Cd1 S2 Zn1 (#115), at 1.5 GPa / GGA-PBEsol / lattice constant a: 3.903 Å / lattice constant c: 5.626 Å / density: 4.688 g/cm³ / mean distance to the nearest neighbour: 2.366 Å / shortest distance from Zn to its first shell of neighbours: 2.323 Å / longest distance from Zn to its first shell of neighbours: 2.323 Å
AgZn2InSe4 (I-42m), at 0.5 GPa / GGA-PBE / lattice constant a: 5.911 Å / lattice constant c: 11.84 Å / density: 5.372 g/cm³ / mean distance to the nearest neighbour: 2.529 Å / mean distance from the Ag site to its 4 nearest neighbours: 2.634 Å